{"formula": "tetragonal Ti₃GaC(100) surface", "sg": "P4/mbm, #127", "case": "film 11.6 angstroms in thickness", "xc": "LDA", "calculated energy gap [eV]": 0.00}
{"formula": "orthorhombic Mg₈Ag₂In(010) surface", "sg": "Imm2, #44", "case": "film 21.3 angstroms in thickness", "xc": "HSE06", "calculated energy gap [eV]": 0.00}